First-principles data

Crystal  Space group  Functional  Remark  Energy of mixing from AlAs and AlP in the P63mc structure [meV/atom]
ordered AlAs0.5P0.5  No. 8  DFT (r2SCAN)  doubtful: it includes the strain energy of another functional's geometry  6.987